Calculated properties

| crystal | space group | method | result |
|---|---|---|---|
| Sc4P3Te | P63/mmc | r2SCAN | band centre from the Fermi level (filled shells, Te 5p) -3.88 eV |
| C5H13N3O3 | P-1 | r2SCAN+rVV10 | mean Bader basin volume (C) 8.0 Å³; mean Bader basin volume (H) 5.7 Å³; mean Bader basin volume (O) 15.2 Å³; mean Bader basin volume (N) 12.9 Å³ |
| CsAl₃P₆O₂₀ | Aea2 | r2SCAN | electrons per atom (filled shells, Cs 5p) 6.0; band centre from the valence band top (filled shells, Cs 5p) -5.59 eV; electrons per atom (filled shells, Al 3p) 0.7; band centre from the valence band top (filled shells, Al 3p) -5.26 eV; electrons per atom (filled shells, P 3p) 1.1; band centre from the valence band top (filled shells, P 3p) -5.56 eV |
| La₃Cu₄Au₂ | C2/m | r2SCAN | interband ε2 (3 eV) 8.9; interband ε2 (5 eV) 5.0 |
| YAgMnCl₆ | P3̄1c | r2SCAN+U+rVV10 | nearest neighbours (Mn–Cl) 2.54 Å; nearest neighbours (Y–Cl) 2.64 Å; nearest neighbours (Ag–Cl) 2.75 Å |
| Ti₄Cu₃Au | P4mm | r2SCAN | states at the Fermi level per eV per atom of its element (Ti 3d) 0.68; states at the Fermi level per eV per atom of its element (Cu 3d) 0.056; states at the Fermi level per eV per atom of its element (Au 5d) 0.047 |
| Y₈C₃As₂ | C2/m | r2SCAN | mean Bader charge (Y) 1.47 e; mean Bader charge (C) -2.49 e; mean Bader charge (As) -2.13 e |
| NiPS | P2₁3 | r2SCAN | field gradient Vzz (Ni) -1.73 ×10²¹ V/m²; field gradient's asymmetry (Ni) 0.00; quadrupole coupling size (Ni) 6.76 MHz; highest NQR line (Ni) 3.38 MHz; field gradient Vzz (P) 6.80 ×10²¹ V/m²; field gradient's asymmetry (P) 0.00 |
| Na₂NiAlO₄ | P2/m | r2SCAN+U | formation energy -2.10 eV per atom |
| Nb2VAlB8 | P6/mmm | r2SCAN | unscreened plasma energy of free electrons 5.36 eV; least unscreened plasma energy over polarisations 4.80 eV; lowest plasmon 23.95 eV; sunlight absorbed by an opaque piece 40 %; daylight through a 10 nm film 23 %; width of hyperbolic range 0.00 eV |
| Sr₂PmPaS₆ | P2₁/c | r2SCAN+rVV10 | distance to the next valence band 0.00 eV |
| Na₂LiCrH₆ | Fm3̄m | r2SCAN | electrons per atom (filled shells, Cr 3d) 4.9; band centre from the valence band top (filled shells, Cr 3d) -0.65 eV; electrons per atom (filled shells, H 1s) 1.4; band centre from the valence band top (filled shells, H 1s) -1.86 eV |
| Mg₆ZnGa₅ | Cmmm | r2SCAN | colour CIELAB (L*) 87; colour CIELAB (a*) 5; colour CIELAB (b*) -5; colour CIELAB (C*) 7 |
| Li6Bi2O7 | P21/c | r2SCAN | mean Bader charge (Li) 0.90 e; mean Bader charge (Bi) 2.18 e; mean Bader charge (O) -1.39 e |
| Rb2Pu2TiSe6 | C2/m | r2SCAN+rVV10 | mean Bader charge (Rb) 0.81 e; mean Bader charge (Pu) 1.72 e; mean Bader charge (Ti) 1.77 e; mean Bader charge (Se) -1.14 e |
| Zr4Os2C | Fd-3m | r2SCAN | colour CIELAB (L*) 80; colour CIELAB (a*) 0.00; colour CIELAB (b*) 6; colour CIELAB (C*) 6 |
| PbVO₂(SeO₃)F | Pbca | r2SCAN | distance to the next valence band 0.00 eV |
| Na₂Mg₃SnAs₄ | Cm | r2SCAN+rVV10 | field gradient Vzz (Sn) -6.98 ×10²¹ V/m²; field gradient's asymmetry (Sn) 0.92 |
| Cu₂Au₂Ga | C2/c | r2SCAN | colour CIELAB (L*) 87; colour CIELAB (a*) 3; colour CIELAB (b*) 12; colour CIELAB (C*) 12 |
| CaMg₆Al | Amm2 | r2SCAN | resistivity times mean free path along worst axis 15.0 ×10⁻¹⁶ Ω m² |
| CsCmS₂ | R3̄m | HSE06 | calculated least direct gap 2.98 eV; calculated band gap with spin-orbit coupling 2.76 eV |
| Ti₂FeNiPt₂Ga₂ | P4̄m2 | r2SCAN | nearest neighbours (Fe–Ga) 2.63 Å; nearest neighbours (Ni–Ga) 2.63 Å; nearest neighbours (Pt–Ga) 2.63 Å; nearest neighbours (Ti–Ni) 2.63 Å; nearest neighbours (Ti–Pt) 2.63 Å |
| PdPt2Au | R-3m | r2SCAN | electrons per atom (filled shells, Pd 4d) 9.2; band centre from the Fermi level (filled shells, Pd 4d) -2.58 eV; electrons per atom (filled shells, Pt 5d) 9.0; band centre from the Fermi level (filled shells, Pt 5d) -3.00 eV; electrons per atom (filled shells, Au 5d) 9.7; band centre from the Fermi level (filled shells, Au 5d) -4.26 eV |
| Na₈VP₄ | Fd3̄m | HSE06 | calculated band gap 0.00 eV |